Within r²SCAN+rVV10, a self-trapped hole (STH) in Cd3BeTe4 (I-42m) (remark: no self-trapped carrier was found) is found to have a trapping energy E_trap of 0.00 eV.